transition-state theory on HSE06-D3(BJ)//r2SCAN+rVV10 predicts that the etch step (*Ge)2SiCl2 → the surface without it + SiCl2(g) (SiCl2 leaving; once the site has reacted with 1 Cl2; Ge in place of two of the site's Si neighbours) on Si(100)(2×1)-Cl, one Cl atop each dimer atom (A = 1.18 nm² per surface cell) (remark: r2SCAN+rVV10 missed its lab check on barriers; a lower path may exist; includes the strain of a crowded layer) has a log10(k [s⁻¹]) of the activated step at 25 °C of -5.3, a log10(k [s⁻¹]) of the activated step at 250 °C of 3.1 and a log10(k [s⁻¹]) of the activated step at 600 °C of 7.6.